r2SCAN predicts that a neutral Cl vacancy in CaInO2Cl (C2/m) (30-atom cell) has a mean outward shift of the defect site's first shell of neighbours of 0.057 Å and a largest shift of a host atom of 0.301 Å.
r2SCAN predicts that neutral Ga on the Al site in Ga$_{4}$AlAs$_{5}$ (I$\bar{4}$m2, No. 119) (cell size N$_{atoms}$ = 50) has a mean outward shift of the defect site's first shell of neighbours of 0.000 Å and a largest shift of a host atom of 0.003 Å.
r2SCAN gives a neutral vacant Y site in CsRbY$_{2}$Se$_{4}$ (P$\bar{6}$m2, No. 187) (cell size N$_{atoms}$ = 32) a mean outward shift of the defect site's first shell of neighbours of 0.212 Å and a largest shift of a host atom of 0.381 Å.
r2SCAN gives a neutral vacant Al site (site 3 of 4) in In$_{3}$GaAl$_{4}$N$_{8}$ (Cm, No. 8) (cell size N$_{atoms}$ = 32) a mean outward shift of the defect site's first shell of neighbours of 0.246 Å and a largest shift of a host atom of 0.321 Å.
r2SCAN gives a neutral vacant Sr site in SrBeAsH (P4/nmm, No. 129) (cell size N$_{atoms}$ = 32) a mean outward shift of the defect site's first shell of neighbours of 0.251 Å and a largest shift of a host atom of 0.251 Å.
r2SCAN gives neutral P on the Ru site in YbRu$_{2}$P$_{2}$ (I4/mmm, No. 139) (cell size N$_{atoms}$ = 25) a mean outward shift of the defect site's first shell of neighbours of 0.163 Å and a largest shift of a host atom of 0.481 Å.
r2SCAN gives neutral Rh on the Pt site (4-fold site) in Ca$_{2}$RhPt$_{3}$Sn$_{4}$ (P$\bar{4}$m2, No. 115) (cell size N$_{atoms}$ = 30) a mean outward shift of the defect site's first shell of neighbours of -0.043 Å and a largest shift of a host atom of 0.044 Å.
r2SCAN predicts that neutral Se on the S site (site 6 of 7) in Cd$_{7}$HgS$_{7}$Se (R3m, No. 160) (cell size N$_{atoms}$ = 48) has a mean outward shift of the defect site's first shell of neighbours of 0.085 Å and a largest shift of a host atom of 0.092 Å.
r2SCAN predicts that a neutral vacant Ge site (site 3 of 3) in SnGe$_{3}$SeTe$_{3}$ (R3m, No. 160) (cell size N$_{atoms}$ = 32) has a mean outward shift of the defect site's first shell of neighbours of 0.014 Å and a largest shift of a host atom of 0.546 Å.
r2SCAN gives a neutral vacant I site (site 2 of 2) in Sr$_{4}$GeSeI$_{2}$ (P2/m, No. 10) (cell size N$_{atoms}$ = 32) a mean outward shift of the defect site's first shell of neighbours of -0.006 Å and a largest shift of a host atom of 0.012 Å.
r2SCAN gives a neutral vacant B site in In$_{2}$AlBSb$_{4}$ (P1, No. 1) (cell size N$_{atoms}$ = 32) a mean outward shift of the defect site's first shell of neighbours of -0.190 Å and a largest shift of a host atom of 1.838 Å.
r2SCAN predicts that neutral Al on the As site (site 2 of 2) in Al$_{2}$AsSb (Pmm2, No. 25) (cell size N$_{atoms}$ = 48) has a mean outward shift of the defect site's first shell of neighbours of 0.068 Å and a largest shift of a host atom of 0.104 Å.
HSE06 gives neutral Sc on the Y site (site 2 of 2) in Y$_{3}$Sc$_{2}$InN$_{6}$ (P2/m, No. 10) (cell size N$_{atoms}$ = 24) a mean outward shift of the defect site's first shell of neighbours of -0.064 Å and a largest shift of a host atom of 0.071 Å.
HSE06 gives a neutral Al vacancy (site 1 of 5) in AlN (R3m) (70-atom cell) a mean outward shift of the defect site's first shell of neighbours of 0.192 Å and a largest shift of a host atom of 0.202 Å.
r2SCAN gives a neutral Ta vacancy in Hf2Ta2C3N (Pmmm) (32-atom cell) a mean outward shift of the defect site's first shell of neighbours of 0.116 Å and a largest shift of a host atom of 0.156 Å.
r2SCAN predicts that a neutral S vacancy in tavorite-type HFeSO5 (C2/c) (32-atom cell) (remark: not the ground state) has a mean outward shift of the defect site's first shell of neighbours of -0.786 Å and a largest shift of a host atom of 1.768 Å.
r2SCAN predicts that a neutral vacant Pt site in Ba$_{2}$PtSi (R3m, No. 160) (cell size N$_{atoms}$ = 28) has a mean outward shift of the defect site's first shell of neighbours of 0.234 Å and a largest shift of a host atom of 0.236 Å.
r2SCAN predicts that a neutral I vacancy in TlMnAsI6 (P312) (27-atom cell) has a mean outward shift of the defect site's first shell of neighbours of 0.157 Å and a largest shift of a host atom of 1.568 Å.
r2SCAN predicts that a neutral vacant N site (site 2 of 6) in In$_{2}$AlN$_{3}$ (P3m1, No. 156) (cell size N$_{atoms}$ = 36) has a mean outward shift of the defect site's first shell of neighbours of -0.095 Å and a largest shift of a host atom of 0.147 Å.
r2SCAN predicts that a neutral Ti vacancy (site 1 of 3) in Ti3MoSi4 (Pm) (32-atom cell) has a mean outward shift of the defect site's first shell of neighbours of -0.118 Å and a largest shift of a host atom of 0.165 Å.
r2SCAN gives a neutral vacant B site (4-fold site) in IrB$_{3}$ (P6$_{3}$/mmc, No. 194) (cell size N$_{atoms}$ = 32) a mean outward shift of the defect site's first shell of neighbours of -0.768 Å and a largest shift of a host atom of 0.768 Å.
HSE06 predicts that a neutral vacant O site (site 3 of 6) in CsP$_{2}$H$_{3}$O$_{6}$ (P$\bar{1}$, No. 2) (cell size N$_{atoms}$ = 24) has a mean outward shift of the defect site's first shell of neighbours of -0.002 Å and a largest shift of a host atom of 0.385 Å.
r2SCAN predicts that a neutral N vacancy (site 1 of 3) in Sc6N5 (C2/m) (33-atom cell) has a mean outward shift of the defect site's first shell of neighbours of 0.072 Å and a largest shift of a host atom of 0.077 Å.
PBEsol gives neutral Ce on the Ba site in BaCeI$_{4}$ (C2/c, No. 15) (cell size N$_{atoms}$ = 24) a mean outward shift of the defect site's first shell of neighbours of -0.114 Å and a largest shift of a host atom of 0.194 Å.